| Formula | Space group | Functional | net magnetization μ₀M with unconstrained spin directions [T] | Stabilisation of the most favourable collinear or non-collinear magnetic structure with respect to FM [meV per magnetic atom] |
|---|---|---|---|---|
| B2 MnZn | Pm-3m, cubic | r2SCAN | 0.95 | 92 |